Crystal	System	Method	Remark	Result
Ta in place of one Al atom in the top plane of the Al-terminated Al3Ti(110) surface	-	BEEF-vdW on rescaled rev-vdW-DF2 geometries	the same calculation in rev-vdW-DF2 missed its lab check on pure metals	E$_{f}$(Ta_Al) with respect to solid Ta and Al 2.03 eV; energy change on moving the impurity to this site from an equivalent site 5.4 Å below the surface 0.75 eV
Ag_Si in TaSi$_{2}$(10-12) (Si-terminated, top-plane site)	-	rev-vdW-DF2	this method missed its lab check on pure metals	E$_{f}$(Ag_Si) with respect to solid Ag and Si 1.52 eV; energy change on moving the impurity to this site from an equivalent site 4.2 Å below the surface -0.75 eV
Zn_Cu in Cu(110) (site depth 1.2 Å)	-	BEEF-vdW on rescaled rev-vdW-DF2 geometries	the same calculation in rev-vdW-DF2 missed its lab check on pure metals	E$_{f}$(Zn_Cu) with respect to solid Zn and Cu -0.28 eV; energy change on moving the impurity to this site from an equivalent site 3.7 Å below the surface -0.07 eV
germanium incorporated at one Si lattice site 5.3 Å beneath the ZrSi$_{2}$(021) surface (Si-terminated)	axes c < a < b	r²SCAN+rVV10 on rescaled rev-vdW-DF2 geometries	the same calculation in rev-vdW-DF2 missed its lab check on pure metals	E$_{f}$(Ge_Si) with respect to solid Ge and Si 0.03 eV